{"formula": "H₄Li₃Na", "sg": "Pm3̄m", "xc": "WC", "remark": "doubtful: it includes the strain energy of another functional's geometry", "energy of mixing from LiH and NaH in the Fm-3m structure [meV/atom]": 57.47}